Task: estimate the HSE06 (relaxed in HSE06) result for F on O's site in amorphous InGaZnO4 (at an O site originally bonded to Zn at 1.97 Å, Ga at 2.01 Å, In at 2.11 Å, In at 2.54 Å) (remark: a learned potential made the glass; not checked against measurements; one site in one model).
Answer: energy of reaction of ½F2 with the oxygen vacancy of charge 0 to give a filled site of charge +1 (Fermi level at the bottom of the conduction band, negative if energetically favourable) -4.45 eV and energy of reaction of ½F2 with the oxygen vacancy of charge +2 to give a filled site of charge +1 (Fermi level at the bottom of the conduction band, negative if energetically favourable) -4.96 eV

Q: What does optB88-vdW//rev-vdW-DF2 give for the ligand dissociation step Al(CH3CH(CH2)CH3)I2_ads → AlI2_ads + CH3CH(CH2)CH3_ads on the Al-terminated Al3Ti(110) slab (remark: the same calculation in rev-vdW-DF2 missed its lab check)?
A: The transition-state energy referenced to the vapor-phase reactant is -1.71 eV.

Q: What does ωB97M-V//ωB97X-D3(BJ) give for the gas-phase dissociative ionization e⁻ + InH3(NHMe2) → InH3 + HNMe2⁺ + 2 e⁻ (remark: not checked against measurements)?
A: The thermochemical threshold E_th(0 K) is 9.08 eV.

Q: What does transition-state theory on r²SCAN+rVV10 give for one CO molecule in amorphous SiO2 with one OH group per six Si atoms (Si36O75H6 model) (in the limiting constriction of one cell, whose centre lies 2.33 Å from the nearest atom of the undistorted network, shortest contact 2.58 Å for C···O) (remark: not checked against measurements; the glass is a bond-switching model; what the saddle joins is unconfirmed; uncertain by an order of magnitude or more; a real film may be far more permeable)?
A: The common logarithm of that cell's permeation coefficient in mol/(m s Pa) for a dilute gas at 25 °C is -21.2, the common logarithm of that cell's permeation coefficient in mol/(m s Pa) for a dilute gas at 200 °C is -19.0 and the common logarithm of that cell's permeation coefficient in mol/(m s Pa) for a dilute gas at 400 °C is -17.8.

Q: What does r²SCAN+rVV10//rev-vdW-DF2 give for the elementary step CH3NC* + * → CH2NC* + H* on Mo5Si3(110) with Si termination (remark: not checked against measurements)?
A: The surface reaction energy ΔE, each adsorbate in its own cell is 0.10 eV.

Q: What does PBEsol ΔSCF on r²SCAN+rVV10 geometries give for a C atom (in C4H10Al; bonded to 3 H and C; one of 2 alike) of reacted AlEt3 (split into C4H10Al (on Si) and C2H5 (on Si)) on adsorbate-free Si(100) with buckled Si-Si dimers in a p(2×2) arrangement (θ = 0.85 nm⁻²) (remark: not checked against measurements; other products may be lower)?
A: The C 1s core-level shift (CLS) referenced to the C atom with 3 H and one C as neighbors in an isolated triethylaluminum (TEA) molecule is -0.93 eV.

Task: estimate the HSE06-D3(BJ)//r²SCAN+rVV10 result for the reaction SiMe3(NMe2) → SiMe3* + NMe2* (opening one of the surface's Si-O bonds; SiMe3(NMe2) = (dimethylamino)trimethylsilane) on OCH3-covered SiO2(101) in the α-cristobalite phase with an areal density of 4.9 OCH3/nm² (cell footprint 1.63 nm²) (remark: r2SCAN+rVV10 missed its lab check on barriers; a lower path may exist).
Answer: apparent barrier (transition state vs. separated reactants) 2.80 eV

Task: estimate the r2SCAN result for the point defect W(Ga) in β-gallium oxide (4i site, CN = 6 (O), mean d = 2.00 Å).
Answer: shortest W–O separation, defect charge 0 2.08 angstrom and W displacement from the ideal lattice site, charge state 0 0.03 angstrom